Computed values

hexagonal SrZn5 [P6/mmm] by PBEsol => energy of formation -0.21 eV/atom
orthorhombic Tl2PdO2 [Cmc2_1] by r2SCAN+D3(BJ)-ATM => volume 19.2 Å³/atom
monoclinic In3BiPt [Cm] by PBEsol (remark: doubtful: the cell and its end members may not have kept one structure) => energy of mixing from In3Bi2 and In3Pt2 in the P-3m1 structure 19.72 meV/atom
hexagonal Ti6GeSi2 [P-62m] by PBEsol => volume 15.5 Å³/atom
monoclinic PtS2Cl2 [C2/m] by HISS => calculated band gap 1.82 eV
rhombohedral NbS2 [R-3m] by r2SCAN+rVV10 => density of states within about 0.2 eV of the Fermi level 0.616 states/eV per atom, mean Fermi velocity 4.378 10⁵ m/s
K2MgZn2Se4 [C2/m] by LDA => calculated band gap 1.78 eV
rhombohedral Be2CdZn2Se5 [R3m] by r2SCAN+SOC => volume 21.6 Å³/atom